Simulation summary

According to LDA, a 2D slab of HfSTe (#156) (1-layer slab) has a N(E) within ~0.2 eV of E_F of 0.212 states/eV per atom.
According to GGA-PBE, a (100)-oriented surface of Ni3Fe (#139) (3.5 Å thick layer) has a N(E) within ~0.2 eV of E_F of 1.258 states/eV per atom, a spin polarization near the Fermi level of -71.33 % and a highest spin magnetic moment among all atomic sites of 3.011 μ_B.
At the PBEsol+D3(BJ) level, a (11-20)-oriented surface of magnesium silicon arsenide (MgSiAs2) (#156) (6.0 Å thick layer) shows a N(E) within ~0.2 eV of E_F of 0.851 states/eV per atom.
According to LDA, copper chromium diselenide (CuCrSe2) (#160) has a N(E) within ~0.2 eV of E_F of 0.294 states/eV per atom, a mean Fermi speed of 2.047 10⁵ m/s and a highest spin magnetic moment among all atomic sites of 2.774 μ_B.
At the GGA-PBEsol level, a (100)-oriented surface of ThCo2As2 (#129) (6.2 Å thick layer) shows a N(E) within ~0.2 eV of E_F of 0.946 states/eV per atom, a spin polarization near the Fermi level of -2.65 % and a highest spin magnetic moment among all atomic sites of 0.234 μ_B.
At the PW91 level, a thin (10-10)-oriented layer of TiMoN2 (thickness t ≈ 7 Å) shows a N(E) within ~0.2 eV of E_F of 0.584 states/eV per atom.
According to GGA-PBE, a (10-10)-oriented surface of δ′-niobium mononitride (7.7 Å thick layer) has a N(E) within ~0.2 eV of E_F of 0.463 states/eV per atom.
According to LDA, a (111)-oriented surface of fluorite-type cobalt disilicide (#225) (18.4 Å thick layer) has a N(E) within ~0.2 eV of E_F of 0.474 states/eV per atom.